trigonal Al2 Au3 Ni1 Zr2 [P3m1], V_Zr× (next to 6 Al, 7 Au and 1 Ni), supercell of 32 atoms by r2SCAN → average outward breathing displacement of the defect's nearest neighbours -0.015 angstrom, greatest distance moved by any host atom 0.140 angstrom
tetragonal Ir2 Pd1 Zn4 [I4/mmm], V_Pd×, supercell of 28 atoms by r2SCAN → average outward breathing displacement of the defect's nearest neighbours -0.087 angstrom, greatest distance moved by any host atom 0.087 angstrom
orthorhombic Co2 Fe4 Ni5 Pt5 [Amm2], Co_Ni× (site 4 of 4), supercell of 32 atoms by r2SCAN → average outward breathing displacement of the defect's nearest neighbours -0.003 angstrom, greatest distance moved by any host atom 0.031 angstrom
orthorhombic Mo4 N5 Ta1 [Amm2], V_N× (site 2 of 5), supercell of 50 atoms by r2SCAN → average outward breathing displacement of the defect's nearest neighbours -0.001 angstrom, greatest distance moved by any host atom 0.084 angstrom
monoclinic C7 Nb2 Ta4 Ti1 [Cm], V_C× (site 7 of 7), supercell of 42 atoms by r2SCAN → average outward breathing displacement of the defect's nearest neighbours 0.099 angstrom, greatest distance moved by any host atom 0.108 angstrom
trigonal Al1 As3 In2 [P-3m1], V_As× (next to 6 In), supercell of 24 atoms by PBEsol → average outward breathing displacement of the defect's nearest neighbours 0.081 angstrom, greatest distance moved by any host atom 0.093 angstrom
rhombohedral Ag1 Al4 Cu2 [R-3m], V_Ag×, supercell of 28 atoms by r2SCAN → average outward breathing displacement of the defect's nearest neighbours -0.022 angstrom, greatest distance moved by any host atom 0.047 angstrom
BaSrMg2Si2 [P4mm], neutral Ba vacancy, 24-atom cell by r2SCAN → average outward breathing displacement of the defect's nearest neighbours -0.025 angstrom, greatest distance moved by any host atom 0.123 angstrom
hexagonal Mg2 Mn1 Ni3 [P6_3/mmc], V_Mn×, supercell of 36 atoms by r2SCAN → average outward breathing displacement of the defect's nearest neighbours -0.011 angstrom, greatest distance moved by any host atom 0.052 angstrom
rhombohedral C5 Hf2 Nb2 Ti1 [R3m], V_Nb× (site 1 of 2), supercell of 40 atoms by r2SCAN → average outward breathing displacement of the defect's nearest neighbours 0.071 angstrom, greatest distance moved by any host atom 0.083 angstrom
rhombohedral Ga1 Ge3 Mn4 [R3], Ge_Ga×, supercell of 32 atoms by PBEsol → average outward breathing displacement of the defect's nearest neighbours -0.004 angstrom, greatest distance moved by any host atom 0.038 angstrom
tetragonal Au3 Ba2 Ga4 Ge1 [P-4m2], V_Au× (4-fold site), supercell of 30 atoms by r2SCAN → average outward breathing displacement of the defect's nearest neighbours 0.226 angstrom, greatest distance moved by any host atom 0.282 angstrom
tetragonal Mn4 Ti3 V1 [P4/mmm], neutral vanadium antisite on the Mn site (8-fold site), supercell of 32 atoms by r2SCAN (remark: doubtful) → average outward breathing displacement of the defect's nearest neighbours 0.021 angstrom, greatest distance moved by any host atom 0.037 angstrom
tetragonal Mg1 O2 Zn1 [P-42_1m], Mg_Zn× (site 1 of 2), supercell of 32 atoms by HSE06 → average outward breathing displacement of the defect's nearest neighbours -0.016 angstrom, greatest distance moved by any host atom 0.022 angstrom
triclinic Al3 Cu3 Pt4 [P1], V_Cu× (next to 2 Al, 4 Cu and 5 Pt), supercell of 30 atoms by r2SCAN → average outward breathing displacement of the defect's nearest neighbours -0.001 angstrom, greatest distance moved by any host atom 0.072 angstrom
tetragonal Ag3 Al4 Ba2 Zn1 [P-4m2], Zn_Al× (site 2 of 3), supercell of 40 atoms by r2SCAN → average outward breathing displacement of the defect's nearest neighbours 0.024 angstrom, greatest distance moved by any host atom 0.059 angstrom
monoclinic N2 Ni1 S2 [C2/m], V_Ni×, supercell of 35 atoms by r²SCAN+rVV10 → average outward breathing displacement of the defect's nearest neighbours -0.080 angstrom, greatest distance moved by any host atom 0.678 angstrom
rhombohedral Co2 Fe2 Pt1 [R3m], Pt_Fe× (next to 6 Co and 6 Fe), supercell of 35 atoms by r2SCAN → average outward breathing displacement of the defect's nearest neighbours 0.053 angstrom, greatest distance moved by any host atom 0.145 angstrom
hexagonal N6 Nb1 Ta2 V3 [P-6], Vac_V× (3-fold site), supercell of 36 atoms by r2SCAN → average outward breathing displacement of the defect's nearest neighbours 0.064 angstrom, greatest distance moved by any host atom 0.137 angstrom
monoclinic Pd2 Pt5 Zn1 [C2/m], V_Pt× (next to 4 Pd, 6 Pt and 2 Zn), supercell of 32 atoms by r2SCAN → average outward breathing displacement of the defect's nearest neighbours -0.047 angstrom, greatest distance moved by any host atom 0.097 angstrom
tetragonal Ge1 Ir4 La2 Si3 [P-4m2], V_La×, supercell of 30 atoms by r2SCAN → average outward breathing displacement of the defect's nearest neighbours -0.033 angstrom, greatest distance moved by any host atom 0.098 angstrom
triclinic Ga3 N5 Sr3 [P-1], V_N× (site 2 of 5), supercell of 44 atoms by HSE06 → average outward breathing displacement of the defect's nearest neighbours -0.019 angstrom, greatest distance moved by any host atom 0.165 angstrom
triclinic S2 Sb6 Se3 Te4 [P1], V_Se× (site 2 of 3), supercell of 30 atoms by rev-vdW-DF2 → average outward breathing displacement of the defect's nearest neighbours -0.133 angstrom, greatest distance moved by any host atom 0.334 angstrom
rhombohedral Ni3 Sn4 [R-3m], Ni_Sn× (6-fold site), supercell of 28 atoms by r2SCAN → average outward breathing displacement of the defect's nearest neighbours -0.028 angstrom, greatest distance moved by any host atom 0.125 angstrom
monoclinic S2 Se1 Te3 Zn6 [Cm], V_Te× (site 3 of 3), supercell of 36 atoms by HSE06 → average outward breathing displacement of the defect's nearest neighbours -0.124 angstrom, greatest distance moved by any host atom 0.803 angstrom
K3Cu3As2 [R-3m], neutral K vacancy (14-fold site), 32-atom cell by r2SCAN → average outward breathing displacement of the defect's nearest neighbours -0.104 angstrom, greatest distance moved by any host atom 0.522 angstrom
hexagonal S1 Zr2 [P6_3/mmc], V_S×, supercell of 24 atoms by r2SCAN → average outward breathing displacement of the defect's nearest neighbours -0.064 angstrom, greatest distance moved by any host atom 0.065 angstrom
monoclinic As3 Ga5 Sb2 [Cm], V_Ga× (next to 4 As), supercell of 30 atoms by r2SCAN → average outward breathing displacement of the defect's nearest neighbours -0.163 angstrom, greatest distance moved by any host atom 0.193 angstrom
rhombohedral Sb3 Sn1 Te4 Y8 [R-3m], V_Y× (next to 3 Sb and 3 Te), supercell of 32 atoms by r2SCAN → average outward breathing displacement of the defect's nearest neighbours -0.022 angstrom, greatest distance moved by any host atom 0.065 angstrom
Cs2NbCl4I2 [I4/mmm], neutral I vacancy, 36-atom cell by r2SCAN → average outward breathing displacement of the defect's nearest neighbours 0.268 angstrom, greatest distance moved by any host atom 0.575 angstrom
monoclinic As3 Cd2 Sb1 Sn2 [C2], V_Sn×, supercell of 32 atoms by r2SCAN → average outward breathing displacement of the defect's nearest neighbours -0.678 angstrom, greatest distance moved by any host atom 2.402 angstrom
monoclinic Ag1 Al5 Ga2 [C2/m], V_Ga×, supercell of 32 atoms by r2SCAN → average outward breathing displacement of the defect's nearest neighbours -0.065 angstrom, greatest distance moved by any host atom 0.145 angstrom